| Formula | Space group | System | Theory | Remark | Formation energy for E_F in the middle of the band gap [eV] |
|---|---|---|---|---|---|
| AgI3O8 | Pnc2 | Cd_Ag defect, Wyckoff site 2b, x = 0.5, y = 0, z = 0.03, at equilibrium with the host's decomposition phases | r²SCAN with HSE06 band edges | further charges may be stable | 1.14 |
| InAlN2 | I-42d | N on Al's site, in equilibrium with the phases into which the crystal would decompose | r²SCAN with HSE06 band edges | - | 6.52 |